Computed values

crystal & case & functional & remark & result \\
\hline
β-Si3N4(0001) with 6.0 OH and 6.0 NH per nm², carrying the product of O-H* + Mo(NMe2)4 → O-Mo(NMe2)3* + HNMe2 & reaction Mo(NMe2)3* + H2 → MoH(NMe2)2* + HNMe2, 10 Pa gas pressure, 1.50 nm² cell & transition-state theory on optB88-vdW//r2SCAN+rVV10 & not checked against measurements; a bond of the adsorbed molecule is much longer than in the gas; the precursor's own reaction is doubtful; the slab has a lower form & Arrhenius activation energy of the surface reaction starting from the adsorbed state at 250 °C 1.08 eV; log10 of the first-order rate constant for reaction of the adsorbed species, in s⁻¹, at 250 °C 3.0 \\
model native oxide of Mo: a-MoO$_{3}$, 4.1 OH nm⁻² & reaction [C4H9O3P]H* + Hf(NMe2)4 → [C4H9O3P]Hf(NMe2)3* + HNMe2 (Hf(NMe2)4 = tetrakis(dimethylamido)hafnium) at a full inhibitor layer of butylphosphonic acid (bound by BuPO3H2 + OH* → PC4H10O3* + H2O; 3.4 per nm²), slab cell with a surface area of 1.46 nm² & rev-vdW-DF2//r2SCAN+rVV10 & not checked against measurements; a chelated product may be lower; may be too low, as electrons probably enter the slab's coarsely sampled conduction band; one patch of a glass that a learned potential made & energy change of reaction from isolated reactants to adsorbed products -2.48 eV \\
clean Ru(0001) surface & inhibitor layer of pinacolborane (bound by HBpin → BC6H12O2* + ½ H2), slab cell with a surface area of 1.57 nm² & r2SCAN+rVV10 & this method missed its lab check on layers' densities and losses & saturation packing density, limited by available sites or by a loss of over 1.3 eV in energy gain relative to the first molecule 2.5 molecules per nm² \\
clean TiN(100) & reaction [CH3O]* + Mo(CO)6 → [CH3O]Mo(CO)5* + CO at a full inhibitor layer of trimethoxy(propyl)silane (bound by Si(nPr)(OMe)3 → SiC5H13O2* + CH3O*; 1.7 per nm²), slab cell with a surface area of 1.78 nm² & optB88-vdW//r2SCAN+rVV10 & not checked against measurements; an unconfirmed saddle & transition-state energy relative to the separated reactants 0.43 eV; activation energy from the adsorbed state 1.14 eV \\